CuZn2AlSe4 (I-42m)
functional: r²SCAN
formation energy: -0.80 eV/atom

BaF3H (P4_2/mnm, #136)
functional: G0W0 with spin-orbit coupling
calculated band gap: 9.95 eV

Sr4Mn2O7 (C2/m)
functional: r²SCAN
largest atomic moment: 2.96 μB
magnetisation: 0.00 T
lead of parallel spins over the best other order: -197 meV per magnetic atom

C15 EuRh2
functional: r²SCAN
density: 10.86 g/cm³
energy above competing phases: -141 meV/atom
cohesive energy: 4.86 eV/atom
states at Fermi level: 1.74 per eV per atom

silver lead tin telluride Ag4PbSnTe4 (P-3m1, #164)
functional: HSEsol
calculated band gap: 0.86 eV

BeCu2SiTe4 (I-42m, #121)
functional: r2SCANh
calculated band gap: 0.87 eV

AsCrCuO5 (C2/c, #15)
functional: r2SCAN+U
net magnetic moment: 0.25 μB/atom

Na2O6TeTh (P4_2, #77)
functional: r²SCAN
formation energy: -2.28 eV/atom